{"compound": "Ag2CdTiTe4", "space_group": "I-42m", "system": "temperature: 300, bands: hse06, carriers: holes, doping: 19", "method": "phonons at Γ and the response to a field (r²SCAN)", "static permittivity, as AMSET was given it": 14.6, "polar phonon's effective energy [meV]": 15}
{"compound": "K2Sb6Sn2Zn3", "space_group": "I-43m", "system": "temperature: 600, bands: hse06, carriers: holes, doping: 19", "method": "phonons at Γ and the response to a field (r²SCAN)", "static permittivity, as AMSET was given it": 26.2, "polar phonon's effective energy [meV]": 12}
{"compound": "2H-SiC", "space_group": "P63mc", "system": "temperature: 300, bands: hse06, carriers: holes, doping: 19", "method": "phonons at Γ and the response to a field (r²SCAN)", "static permittivity, as AMSET was given it": 10.0, "polar phonon's effective energy [meV]": 121}
{"compound": "Zn4SbTe2I", "space_group": "I-42m", "system": "temperature: 900, bands: hse06, carriers: electrons, doping: 19", "method": "phonons at Γ and the response to a field (r²SCAN)", "static permittivity, as AMSET was given it": 11.6, "polar phonon's effective energy [meV]": 17}
{"compound": "In2SeS2", "space_group": "I41md", "method": "phonons at Γ and the response to a field (r²SCAN+rVV10)", "static permittivity, as AMSET was given it": 7.7, "polar phonon's effective energy [meV]": 24}
{"compound": "S2Sb2Te", "space_group": "R3m", "system": "temperature: 900, bands: hse06, carriers: holes, doping: 19", "method": "phonons at Γ and the response to a field (r²SCAN+rVV10)", "static permittivity, as AMSET was given it": 217.4, "polar phonon's effective energy [meV]": 25}
{"compound": "AsScTe3", "space_group": "Pnma", "system": "temperature: 600, bands: hse06, carriers: holes, doping: 19", "method": "phonons at Γ and the response to a field (r²SCAN+rVV10)", "static permittivity, as AMSET was given it": 24.2, "polar phonon's effective energy [meV]": 11}
{"compound": "rutile GeO2", "space_group": "P42/mnm", "method": "phonons at Γ and the response to a field (r²SCAN)", "static permittivity, as AMSET was given it": 12.9, "polar phonon's effective energy [meV]": 83}
{"compound": "Ag2ZnSiTe4", "space_group": "Pc", "system": "temperature: 600, bands: hse06, carriers: electrons, doping: 19", "method": "phonons at Γ and the response to a field (r²SCAN)", "static permittivity, as AMSET was given it": 10.7, "polar phonon's effective energy [meV]": 20}
{"compound": "ZnSb2", "space_group": "P21/c", "system": "temperature: 300, bands: hse06, carriers: holes, doping: 19", "method": "phonons at Γ and the response to a field (r²SCAN+rVV10)", "static permittivity, as AMSET was given it": 14.9, "polar phonon's effective energy [meV]": 17}
{"compound": "AgLuMgTe3", "space_group": "R3m", "system": "temperature: 600, bands: hse06, carriers: electrons, doping: 19", "method": "phonons at Γ and the response to a field (r²SCAN)", "static permittivity, as AMSET was given it": 12.7, "polar phonon's effective energy [meV]": 19}
{"compound": "CuAuAl2Te4", "space_group": "I-4", "system": "temperature: 600, bands: hse06, carriers: electrons, doping: 19", "method": "phonons at Γ and the response to a field (r²SCAN)", "static permittivity, as AMSET was given it": 11.5, "polar phonon's effective energy [meV]": 22}
{"compound": "ordered In0.5Al0.5Sb", "space_group": "R3m", "system": "temperature: 600, bands: hse06, carriers: holes, doping: 19", "method": "phonons at Γ and the response to a field (r²SCAN+rVV10)", "static permittivity, as AMSET was given it": 13.7, "polar phonon's effective energy [meV]": 25}
{"compound": "In4S3", "space_group": "Pnnm", "system": "temperature: 900, bands: hse06, carriers: holes, doping: 19", "method": "phonons at Γ and the response to a field (r²SCAN)", "static permittivity, as AMSET was given it": 24.0, "polar phonon's effective energy [meV]": 19}
{"compound": "Ag2CdGeTe4", "space_group": "I-4", "system": "temperature: 600, bands: hse06, carriers: electrons, doping: 19", "method": "phonons at Γ and the response to a field (r²SCAN+rVV10)", "static permittivity, as AMSET was given it": 13.9, "polar phonon's effective energy [meV]": 16}
{"compound": "PbTe3Th", "space_group": "Fddd", "system": "temperature: 600, bands: hse06, carriers: holes, doping: 19", "method": "phonons at Γ and the response to a field (r²SCAN)", "static permittivity, as AMSET was given it": 23.5, "polar phonon's effective energy [meV]": 14}
{"compound": "ordered Sn0.5Ge0.5Te", "space_group": "P2/m", "method": "phonons at Γ and the response to a field (r²SCAN)", "static permittivity, as AMSET was given it": 23.6, "polar phonon's effective energy [meV]": 19}
{"compound": "BaBiNa", "space_group": "P-62m", "method": "phonons at Γ and the response to a field (r²SCAN+rVV10)", "static permittivity, as AMSET was given it": 16.9, "polar phonon's effective energy [meV]": 14}
{"compound": "ZrAuIn", "space_group": "F-43m", "system": "temperature: 900, bands: hse06, carriers: holes, doping: 19", "method": "phonons at Γ and the response to a field (r²SCAN)", "static permittivity, as AMSET was given it": 23.6, "polar phonon's effective energy [meV]": 23}
{"compound": "CaS2Tl2", "space_group": "R-3m", "system": "temperature: 900, bands: hse06, carriers: holes, doping: 19", "method": "phonons at Γ and the response to a field (r²SCAN+rVV10)", "static permittivity, as AMSET was given it": 15.1, "polar phonon's effective energy [meV]": 30}
{"compound": "AgAs2", "space_group": "Pca21", "method": "phonons at Γ and the response to a field (r²SCAN)", "static permittivity, as AMSET was given it": 16.5, "polar phonon's effective energy [meV]": 11}
{"compound": "InGaO3", "space_group": "R-3", "system": "temperature: 300, bands: hse06, carriers: electrons, doping: 19", "method": "phonons at Γ and the response to a field (r²SCAN)", "static permittivity, as AMSET was given it": 13.4, "polar phonon's effective energy [meV]": 71}
{"compound": "PbTe2Zn", "space_group": "R3m", "system": "temperature: 600, bands: hse06, carriers: holes, doping: 19", "method": "phonons at Γ and the response to a field (r²SCAN+rVV10)", "static permittivity, as AMSET was given it": 17.2, "polar phonon's effective energy [meV]": 13}
{"compound": "AuCdCuSiTe4", "space_group": "Pc", "method": "phonons at Γ and the response to a field (r²SCAN+rVV10)", "static permittivity, as AMSET was given it": 13.6, "polar phonon's effective energy [meV]": 14}